DFT results

## 2H-tungsten diselenide (P6_3/mmc), Ag substitutional on W
r2SCAN+rVV10 results
nearest-neighbor Ag-Se distance (charge state 0): 2.56 Å
magnitude of the Ag displacement from its lattice site for defect charge 0: 0.45 Å
nearest-neighbor Ag-Se distance (charge state -1): 2.58 Å
magnitude of the Ag displacement from its lattice site for defect charge -1: 0.39 Å